First-principles data

With DFT-PBE, we obtain for silicon at the boron position in ScBSe3 (I-4m2, tetragonal) (biaxially strained by -1.5% in the ordered crystal's own (001) plane, 1 out of 5) a substitutional energy of -1.29 eV. Calculations on Fe4Co3Pt (P4/mmm) with DFT-PBE yield a net spin moment of 2.14 Bohr magnetons per atom. With PET-OMat-S (machine-learned potential), we obtain for PtNiCu2 (C2/m) a mean atomic volume of 12.6 Å^3/atom. Calculations on GaAlAsP (I212121, orthorhombic) with DFT-PBEsol yield a mean atomic volume of 21.5 Å^3/atom. With DFT-PBE, we obtain for neutral selenium on the sulfur site in CuAlSSe (Cm, monoclinic) (biaxial ε_∥ = -2.25%, (11-20) plane in the ordered lattice's basis, cell size 36 atoms) an avg. 1NN radial relaxation around the defect (+ outward, − inward) of 0.110 Å and a maximum atomic displacement in the host lattice of 0.135 Å. With PBE+D3(BJ), we obtain for indium at the hafnium position in hafnium(IV) telluride (HfTe2) (P-3m1, trigonal) (site fraction 1/9) an electronic DOS in a window of about ±0.4 eV centered on the Fermi energy of 0.309 states/eV per atom. With PET-OMat-S (machine-learned potential), we obtain for a sheet of MoPI (P63mc) (1 layer) (remark: doubtful: it includes the strain energy of another functional's geometry) a formation energy from the elements of 0.01 eV/atom. With DFT-PBEsol, we obtain for neutral carbon in an interstitial position in fluorite-type nickel disilicide (24-site supercell) an electronic DOS in a window of about ±0.4 eV centered on the Fermi energy of 0.275 states/eV per atom. With DFT-PBEsol, we obtain for the (111) TiAg3 surface (Pm-3m, cubic) (d_slab = 9.4 Å) a net spin moment of 0.50 Bohr magnetons per atom. With DFT-r2SCAN, we obtain for MgHg3Zn4S8 (R3m, rhombohedral) a formation energy from the elements of -0.74 eV/atom. Calculations on nitrogen at the oxygen position (4-fold site) in Hf2ZrTiO8 (P-42m, tetragonal) (site fraction 1/16) with DFT-PBEsol yield a total spin magnetic moment of the cell of 1 μ_B and a highest spin moment of any atom of 0.180 μ_B. With DFT (LDA), we obtain for tellurium at the selenium position (site 5 of 7) in Nb2Mo2SSe7 (P3m1, trigonal) (site fraction 1/21) (remark: doubtful: it includes the strain energy of another functional's geometry) a substitutional energy of 0.67 eV. With WC, we obtain for the (001) surface plane of hafnium germanate (HfGeO4) (P2/c, monoclinic) (d_slab = 7.4 Å) an EA of 2.98 eV. With DFT-r2SCAN, we obtain for CuAu-ordered Ga2SbAs a computed maximum gap around the Fermi energy of 0.256 eV and a computed energy gap between occupied and unoccupied states of 0.256 eV. When GaAs0.5Sb0.5 (alloy, F-43m) is measured, the band gap is 0.81 eV. Calculations on neutral aluminum on the gallium site in Nb6AlGa (Pm-3, cubic) (32-site supercell) with DFT-PBEsol yield an electronic DOS in a window of about ±0.4 eV centered on the Fermi energy of 1.238 states/eV per atom. With DFT-PBE, we obtain for the (10-10) surface of ZrN (P63/mmc) (8.3 Å film) a workfunction of 3.43 eV. Experimentally, ZrN (Fm-3m) has a work function of 3.9 eV.